According to DFT (r2SCAN), interstitial boron at the (111) twin boundary in NiSi (MnP structure type) (interstitial site of lowest energy, 1 impurity atom per 1.14 nm²) (remark: not checked against measurements) has a segregation energy from the NiSi lattice interior, interstitial reference site (negative = stable segregation) of -1.77 eV.

At the DFT (PBEsol) level, CuGaZr (P63/mmc, no. 194) (relaxed using the r2SCAN functional) (remark: the lattice has imaginary phonons at 295 K in one or more functionals) shows an a-axis ρ₀λ figure of merit in the constant-mean-free-path approximation of 12.0 ×10⁻¹⁶ Ω m², a product of bulk resistivity and electron mean free path for current along c, with constant mean free path of 8.48 ×10⁻¹⁶ Ω m² and a ratio λ/⟨σ⟩ of mean free path to direction-averaged conductivity (constant λ) of 10.6 ×10⁻¹⁶ Ω m².

According to r2SCAN + one-dimensional multiphonon theory with HSE06 coupling, the Si-Sn pair (Si_{i}–Sn_{Si}) in Si (spin magnetic moments of 0 and 1 μB in charge states +2 and +1, respectively) (remark: one charge is never the lowest (negative U); such values missed their lab check badly, and real capture can be far faster) has a direct NMP hole capture cross section, 300 K, charge state +1 of 6.9e-18 cm².

At the optB88-vdW//rev-vdW-DF2 level, decomposition of adsorbed Ru(C2H5)Cl(CO)3 to adsorbed RuCl(CO)3 and adsorbed C2H5 on the Ru(0001) surface (remark: this method puts whole depositions too far uphill; a ligand is bound by another atom than usual) shows a reaction energy relative to isolated adsorbed species, without coadsorbate interactions of -0.58 eV.

At the DFT (LDA) level, Sc-doped rutile TiO2 with 1 Sc replacing Ti and 1 interstitial H per 8 formula units (minimum-energy configuration among those examined, no residual stress, sp. gr. P1, rutile parent-cell axes (a ≤ b)) (remark: not checked against measurements) shows a length of lattice vector a of 4.504 angstrom, a lattice parameter b of 4.662 angstrom, a cell length c of 2.959 angstrom, a formula unit volume Vfu of 31.06 Å3 and a maximum absolute deviation of the lattice angles α, β, γ from 90° of 1.3 deg.

At the DFT (r2SCAN) level, an O vacancy with added 2 F near the interface of amorphous Al2O3 on amorphous InGaZn4O7 (6.4 Å into the amorphous InGaZn4O7 from interface 1) (remark: one site in one model; a lower structure may be missing; not checked against measurements) shows a passivation energy gain relative to 2 free F atoms (positive = bound), for the Fermi level at EV in a-InGaZn4O7 of 7.18 eV and an energy required to remove 2 F as free atoms, with EF at the mid-gap of amorphous InGaZn4O7 of 8.50 eV.

According to HSE06 on r2SCAN geometries, an O atom (bonded to 2 In and 2 Zn at 1.96 to 2.30 Å) in amorphous 1:1:2 indium-gallium-zinc oxide (defect-free, melt-quenched sample 1) (remark: such values missed their lab check; a learned potential made the glass) has a ¹⁷O quadrupole coupling constant (C_Q) of -1.95 MHz.

At the LAK on r2SCAN geometries level, an In atom (neighbours O at 2.05, 2.06, 2.07 and 2.08 Å; nearest metal Zn at 3.11 Å; 4.8 Å from the defect) at an O vacancy (charge +1; the missing O was bonded to 1 In and 2 Ga; nearest metals Ga at 1.8 Å, Ga at 2.1 Å, In at 2.6 Å, Ga at 3.3 Å and Zn at 3.6 Å) in amorphous In-Ga-Zn oxide (In:Ga:Zn = 3:2:1) (remark: not checked against measurements; a learned potential made the glass; it may ionize in a larger cell; the isotropic part lacks core polarization; this form is never the stable one in HSE06) shows an isotropic hyperfine interaction with the indium-115 nucleus of 104 MHz, a smallest-magnitude eigenvalue of the In-115 hyperfine matrix of 102 MHz, a principal value of A(¹¹⁵In) with the second-largest magnitude of 102 MHz and a principal ¹¹⁵In hyperfine coupling constant of greatest magnitude of 107 MHz.

At the r2SCAN+rVV10 level, the reaction Al-N + H2 → Al-H + H-N of one molecule with one Al-N bond in amorphous AlN network (at one representative 1.9 Å Al–N bond, attacked Al coordinated by 4 N, leaving N by 4 Al at 112°, 116° and 121° to that bond) (remark: a learned potential made the glass; other bonds change too; the attacked bond doesn't fully break) shows a zero-point energy correction to the reaction energy (relative to the free gas and the empty glass) of 0.25 eV.

According to DFT (r2SCAN), zb-AlN:Ca,Hf with Ca on 4.17% and Hf on 4.17% of cation sites (fully relaxed Al44Ca2Hf2N48 supercell, one special quasi-random structure) (remark: not checked against measurements) has a ΔE vs. wurtzite (B4) of 72.6 meV per formula unit.

According to r2SCAN+rVV10, atomic Br adsorbed on TiN(111), with a full layer of NH in the places of the next N (1.08 adsorbates per nm²) (remark: an idealized termination) has an energy cost of deforming the surface to its adsorbed geometry of 0.24 eV, an adsorbate-surface interaction energy E_int at the adsorbed geometry of -2.94 eV, a ΔEc,nl on adsorption (nonlocal dispersion term) of -0.13 eV, a zero-point energy change upon adsorption (ΔZPE) of 0.01 eV and a maximum harmonic frequency of the adsorbate of 110 cm-1.

According to binary-encounter-Bethe (BEB) theory on Hartree-Fock orbitals with an ωB97M-V threshold, gaseous SbBr2(NH2) (name: amidodibromoantimony) (remark: not checked against measurements) has a total ionisation cross section σ_ion for 70 eV electrons of 14.3 Å², a total ionisation cross section σ_ion for 100 eV electrons of 13.5 Å², a total ionisation cross section σ_ion for 200 eV electrons of 10.1 Å², a total ionisation cross section σ_ion for 500 eV electrons of 5.71 Å² and a total ionisation cross section σ_ion for 1000 eV electrons of 3.40 Å².